{"compound": "MeOH adsorbed on amorphous SiO2 with 2.1 OSiMe3 and 2.1 OH per nm²", "system": "coverage 0.69 per nm², intact", "method": "r²SCAN+rVV10", "remark": "not checked against measurements; distant slab atoms move, so it may depend on the cell's size; one small patch, and a learned potential made the glass; the surface is metastable, as it has a lower form", "adsorption energy (negative if bound) [eV]": -0.75}